First-principles data

Q: What does DFT-r2SCAN give for Hf1 O6 Sn2 (Cmmm)?
A: The K0 is 213 GPa.

Q: What does DFT-r2SCAN give for Ba3YIn2O4 (P21/m)?
A: The E_surf for the lowest-energy termination of the most easily formed face is 0.41 J m⁻² and the work function Φ for the most stable facet and termination is 0.94 eV.

Q: What does DFT-r2SCAN give for Ni1 Pd4 Sr1 Zn4 (P4/m)?
A: The volume per atom is 15.5 Å^3/atom.

Q: What does r2SCAN+rVV10 give for BaLa2GeSe2 (Pmma)?
A: The modulus of rigidity is 32 GPa and the Young's modulus is 81 GPa.

Q: What does r2SCAN+rVV10 give for Ag1 As1 Sr3 Te2 (P63/mmc)?
A: The modulus of rigidity is 28 GPa and the Young's modulus is 69 GPa.

Task: estimate the r2SCAN+rVV10 result for Ba8Ga3 (C2/m).
Answer: K0 15 GPa

Q: What does DFT-r2SCAN give for Se1 Si3 Ti2 (Cmcm)?
A: The K0 is 111 GPa.

Q: What does DFT-r2SCAN give for La1 O6 Sb1 Ti1 (P312)?
A: The magnetization M is 0.00 Bohr magnetons per atom.

Q: What does r2SCAN+rVV10 give for a V_Ag^0 center in Ag1 S3 Ta1 (Cmcm)?
A: The total magnetic moment change ΔM upon vacancy formation is 0.00 Bohr magnetons.

Q: What does DFT-r2SCAN give for K23Tl(CN2)12 (Cm)?
A: The formation energy from the elements is -0.57 eV/atom.

Q: What does DFT-r2SCAN give for Ag1 Pb3 Sc5 (P63/mcm)?
A: The ρ_calc is 7.63 g/cm3, the decomposition energy ΔEd (compound minus competing phases) is 11 meV/atom, the cohesive energy is 4.02 eV/atom and the DOS at EF is 0.54 per eV per atom.

Q: What does G₀W₀@r2SCAN give for C1 Si1 (Pbca)?
A: The calculated lowest direct G₀W₀ quasiparticle gap including SOC is 4.25 eV and the calculated direct QP gap minus fundamental QP gap (G_0W_0, SOC included) is 0.39 eV.

Q: What does DFT-r2SCAN give for a (40-1)-oriented O1 V3 surface (C2/m)?
A: The WF is 3.69 eV.

Task: estimate the revTPSS result for Ru8 Si7 Ti1 (Pm-3m).
Answer: formation energy from the elements -0.81 eV/atom

Task: estimate the DFT-r2SCAN result for C3 N1 Ti5 (R3m) (remark: the magnetic order is undecided).
Answer: highest magnetic moment on any atom 0.28 Bohr magnetons, magnetization 0.13 T, abs((N_↑ − N_↓)/(N_↑ + N_↓)) at EF 41 % and E(lowest non-FM order) − E(FM) 0.0 meV per magnetic atom

Task: estimate the DFT-r2SCAN result for Li1 Sc1 Si1 (F-43m).
Answer: formation energy from the elements -0.44 eV/atom